Simulation summary

Al2MgO4 spinel in Fd-3m, No. 227 by DFT (r2SCAN) → fixed-lattice el-ph contribution to dE_g/dT at 300 K -0.53 meV/K, electron-phonon zero-point renormalization of the band gap (fixed lattice) -702 meV, vibrational correction to the static bandgap at 300 K without lattice expansion -772 meV